First-principles data

1. W(110)-(2×1)-O (0.5 ML, threefold hollow sites), MoOCl4 adsorbed, 1.13 nm² cell, gas at 10 Pa: transition-state theory on optB88-vdW//r2SCAN+rVV10 (remark: not checked against measurements; a structure isn't fully relaxed; includes a rearrangement of the surface) log10 θeq of the intact molecule at 250 °C, neglecting reactions 0.0
2. bare TiN(100), tricarbonyl(cycloheptatriene)molybdenum adsorbed on a full inhibitor layer of trimethoxy(propyl)silane (bound by Si(nPr)(OMe)3 → SiC5H13O2* + CH3O*; 1.7 per nm²), less one molecule per cell,, 1.78 nm² cell, gas at 10 Pa: transition-state theory on optB88-vdW//r2SCAN+rVV10 (remark: not checked against measurements; with estimated vibrations) log10 θeq of the intact molecule at 250 °C, neglecting reactions 0.0
3. hydroxylated m-HfO₂(-111) (2.3 terminal OH/nm², 2.3 bridging OH/nm²), RuO4 adsorbed, 1.31 nm² cell, gas at 10 Pa: transition-state theory on rev-vdW-DF2//r2SCAN+rVV10 (remark: not checked against measurements) log10 θeq of the intact molecule at 250 °C, neglecting reactions -4.2